Simulation summary

At the HSE06 ΔSCF on r2SCAN+rVV10 geometries level, a surface Zn atom (bonded to 4 O; 1.3 Å below the adsorbate-free surface's top heavy atom; one of 2 alike) beside intact adsorbed NH3 on hydroxylated wurtzite ZnO(0001) (5.6 bridging OH/nm²) (0.92 nm⁻² coverage) (remark: the slab has an unscreened polarization field; the slab's own field lowers the top's lines by roughly 0.2 eV against the substrate's; its calibration, in a metal, may not carry over; a bond of the surface opens) shows an E$_{B}$(Zn 2p3/2) (adsorbate-free surface E$_{vac}$ = 0, calibrated to one experimental line) of 1024.53 eV.